First-principles data

When a Ga dangling bond (backed by three N) near the interface of SiO2 on the polar faces of Al0.25Ga0.75N (0.6 Å into the Al0.25Ga0.75N from interface 1, the metal face, (0001), of Al0.25Ga0.75N against SiO2, total charge 0, reaction: among the atoms of Ga-Cl + H2O, a step that breaks Al-Cl and forms Al-O) is calculated with r2SCAN+rVV10 (remark: one path at one site in one model; may include a change elsewhere in the stack; the reactants have a lower arrangement; not checked against measurements), the energy of the initial state with respect to a lone neutral passivated site and a free H2O molecule is -0.28 eV.

We ran RPBE on Si dangling-bond defect of the Si_2O≡Si type near the interface of SiO2 on Si(001) (1.2 Å into the Si from interface 1, total charge 0, reaction: Si-Cl + H2O → Si-OH + HCl) (remark: one path at one site in one model; an end point may not be fully relaxed; not checked against measurements) and found that its energy of the initial state with respect to a lone neutral passivated site and a free H2O molecule is -0.14 eV, its relative energy of the transition structure (zero: neutral passivated defect alone + gaseous H2O) is 1.47 eV and its E_final − [E(isolated neutral passivated site) + E(H2O, gas)] is 1.33 eV.